Computed values

* LaAgZn in C2/m: DFT (r2SCAN) reflectivity at 450 nm 52 %, reflectivity at 550 nm 64 %, reflectivity at 633 nm 67 %, reflectivity at 650 nm 67 %
* V2Rh5Pt5 in C2/m: DFT (r2SCAN) main component V_zz of the EFG tensor at V 0.91 ×10²¹ V/m², EFG asymmetry (V) 0.19, size of the V NMR quadrupolar coupling C_Q 1.15 MHz, highest NQR transition frequency for V 0.246 MHz
* MoPt5 in Cmmm, #65: DFT (r2SCAN) magnitude of m_s(Mo) with SOC 0.00 μB, net spin magnetic moment including spin–orbit interaction 0.00 μB per formula unit
* Au5Zn4Sn in P4/mmm: DFT (r2SCAN) Au 5d partial density of states at the Fermi level per eV per Au atom 0.058, Zn 3d partial density of states at the Fermi level per eV per Zn atom 0.005, Sn 5s partial density of states at the Fermi level per eV per Sn atom 0.098, Sn 5p partial density of states at the Fermi level per eV per Sn atom 0.36
* K2SrCu(NO2)6 in Fmmm, #69: hybrid DFT (HSE06) theoretical minimum direct band gap 2.86 eV
* Zr2ZnAl in I4/mmm, #139: DFT (r2SCAN) average Bader volume of Zr 17.3 Å^3, average Bader volume of Zn 19.8 Å^3, average Bader volume of Al 20.9 Å^3
* SrPt12B6 in R-3m, #166: DFT (r2SCAN) reflectivity at 450 nm 48 %, reflectivity at 550 nm 52 %, reflectivity at 633 nm 52 %, reflectivity at 650 nm 53 %
* C5H5ON3 in P-1: r2SCAN+SOC VB spin splitting 0.00 meV, VB spin-splitting coefficient α 0.00 eV Å, CB spin splitting 0.00 meV, k-linear conduction-band spin-splitting coefficient 0.00 eV Å